DFT results

An In atom (with a share of the trapped electrons; neighbours O at 2.21, 2.22, 2.24 and 2.29 Å; nearest metal Ga at 2.71 Å; 1.19 Å from the defect) at an O vacancy (charge 0; the missing O was bonded to 1 In and 2 Ga; nearest metals In at 1.2 Å, Ga at 1.6 Å, Ga at 3.2 Å, Ga at 3.3 Å and Ga at 3.4 Å) in In-Ga-Zn oxide (amorphous, 1:4:1 metal atomic ratio) was studied in r2SCAN (remark: a learned potential made the glass; includes a lasting rearrangement of the glass), where its n_s(defect) − n_s(no defect) within the same atom's sphere equals 0.13.

Within r2SCAN, an In atom (with a share of the trapped electrons; neighbours O at 2.21, 2.26, 2.50 and 2.52 Å; nearest metal In at 2.91 Å; 2.82 Å from the defect) at interstitial H (charge -1; as a hydroxyl; nearest metals Ga at 2.3 Å, Ga at 2.3 Å, Ga at 2.7 Å, In at 2.8 Å and In at 2.9 Å) in In-Ga-Zn oxide (amorphous, 2:3:1 metal atomic ratio) (remark: a learned potential made the glass; metals trap two of the electrons, and in HSE06 such forms are almost never as stable as charge +1) is found to have a n_s(defect) − n_s(no defect) within the same atom's sphere of 0.33.

Within r2SCAN, a Ga atom (with a share of the trapped electrons; neighbours O at 1.86, 1.87 and 2.00 Å; nearest metal In at 2.68 Å; 2.76 Å from the defect) at interstitial H (charge -1; as a hydroxyl; nearest metals Zn at 2.6 Å, In at 2.8 Å, Ga at 2.8 Å, In at 2.8 Å and Zn at 2.9 Å) in In-Ga-Zn oxide (amorphous, 3:1:2 metal atomic ratio) (remark: a learned potential made the glass; it may ionize in a larger cell; metals trap two of the electrons, and in HSE06 such forms are almost never as stable as charge +1) is found to have a n_s(defect) − n_s(no defect) within the same atom's sphere of 0.14.

A Ga atom (with a share of the trapped electrons; neighbours O at 1.85, 1.85 and 2.19 Å; nearest metal Zn at 2.39 Å; 2.82 Å from the defect) at interstitial H (charge -1; as a hydroxyl; nearest metals Ga at 2.5 Å, Zn at 2.5 Å, Ga at 2.5 Å, Ga at 2.7 Å and Ga at 2.8 Å) in gallium zinc oxide (amorphous, 2 Ga per 1 Zn) was studied in r2SCAN (remark: a learned potential made the glass; metals trap two of the electrons), where its n_s(defect) − n_s(no defect) within the same atom's sphere equals 0.16.